First-principles data

When the reaction CHCCHCHCHCHO* → CHCCHCCHCHO* + H* on Ru(0001) is calculated with optB88-vdW//rev-vdW-DF2 (remark: the same calculation in rev-vdW-DF2 missed its lab check), the Ea from the adsorbed reactant is 0.42 eV.
We ran r2SCAN+rVV10//rev-vdW-DF2 on SiFI₃(ads) → SiFI₂(ads) + I(ads) on hexagonal MoSi₂(101̄1) (Si termination) (remark: the same calculation in rev-vdW-DF2 missed its lab check) and found that its Ea from the adsorbed reactant is 0.65 eV and its ETS relative to the gas-phase reactant is -0.05 eV.
When loss of one H atom from adsorbed SiH₂I to the surface, forming SiHI* and H*, on Si-terminated TaSi₂(101̄2) is calculated with optB88-vdW//rev-vdW-DF2 (remark: the same calculation in rev-vdW-DF2 missed its lab check), the Ea from the adsorbed reactant is 0.24 eV.
When splitting of RhH(PF₃)* into co-products RhH* and PF₃* on the (111) face of rhodium is calculated with RPBE//rev-vdW-DF2 (remark: a ligand is bound by another atom than usual), the Ea from the adsorbed reactant is 0.15 eV.
When Al(CH₃)ClI* dissociation into AlClI* and CH₃* on the Al/Sc-terminated Al₃Sc(111) surface is calculated with r2SCAN+rVV10//rev-vdW-DF2 (remark: the same calculation in rev-vdW-DF2 missed its lab check), the Ea from the adsorbed reactant is 0.98 eV and the ETS relative to the gas-phase reactant is -1.17 eV.
When CH₃N* → CH₃* + N* on Si-terminated HfSi(210) (b < c < a) is calculated with optB88-vdW//rev-vdW-DF2 (remark: the same calculation in rev-vdW-DF2 missed its lab check), the Ea from the adsorbed reactant is 1.64 eV.
We ran rev-vdW-DF2 on loss of one I atom from adsorbed Al(CH₃)I₂ to the surface, forming Al(CH₃)I* and I*, on Al-terminated Al₃Ti(110) (remark: this method missed its lab check; the top lies below the separated reactants or products) and found that its Ea from the adsorbed reactant is 0.02 eV and its ETS relative to the gas-phase reactant is -1.98 eV.
We ran r2SCAN+rVV10//rev-vdW-DF2 on the dissociation of adsorbed CCHCHCHC into adsorbed CHCHC and CHC on the Al-terminated Al₃Ta(110) surface (remark: the same calculation in rev-vdW-DF2 missed its lab check) and found that its Ea from the adsorbed reactant is 1.72 eV.
When loss of one Cl atom from adsorbed Al(C₂H₅)Cl to the surface, forming Al(C₂H₅)* and Cl*, on Al-terminated RuAl(100) is calculated with r2SCAN+rVV10//rev-vdW-DF2 (remark: the same calculation in rev-vdW-DF2 missed its lab check), the Ea from the adsorbed reactant is 0.73 eV.
When the reaction Mo(Cp)* → Mo* + (Cp)* on Mo(111) is calculated with optB88-vdW//rev-vdW-DF2 (remark: the same calculation in rev-vdW-DF2 missed its lab check; DFT didn't follow the whole path), the Ea from the adsorbed reactant is 1.19 eV.
We ran optB88-vdW//rev-vdW-DF2 on the reaction CH3N* → CH2N* + H* on Al-terminated θ-CuAl2(001) (remark: the same calculation in rev-vdW-DF2 missed its lab check) and found that its Ea from the adsorbed reactant is 1.32 eV.
We ran optB88-vdW//rev-vdW-DF2 on the reaction NH3* → NH2* + H* on Cu(111) (remark: the same calculation in rev-vdW-DF2 missed its lab check) and found that its Ea from the adsorbed reactant is 1.69 eV and its ETS relative to the gas-phase reactant is 1.01 eV.
We ran optB88-vdW//rev-vdW-DF2 on SiHCl(ads) → SiCl(ads) + H(ads) on Si-terminated tetragonal WSi₂(112) (remark: the same calculation in rev-vdW-DF2 missed its lab check; the barrier may be too low, as DFT didn't follow the whole path) and found that its Ea from the adsorbed reactant is 0.64 eV.
When the surface reaction CH₃OH_ads → CH₂OH_ads + H_ads on NiSi(010) terminated by both Ni and Si atoms (axis convention b < a < c) is calculated with RPBE//rev-vdW-DF2, the Ea from the adsorbed reactant is 1.44 eV and the ETS relative to the gas-phase reactant is 1.22 eV.
When the reaction CH3F* → CH3* + F* on Ni-terminated δ-Ni2Si(100) (axes b < a < c) is calculated with r2SCAN+rVV10//rev-vdW-DF2 (remark: the same calculation in rev-vdW-DF2 missed its lab check), the Ea from the adsorbed reactant is 1.14 eV and the ETS relative to the gas-phase reactant is 0.64 eV.
We ran RPBE//rev-vdW-DF2 on loss of one Cl atom from adsorbed SiClN(CH₃)₂ to the surface, forming SiN(CH₃)₂* and Cl*, on Si-terminated NbSi₂(101̄2) and found that its Ea from the adsorbed reactant is 0.58 eV.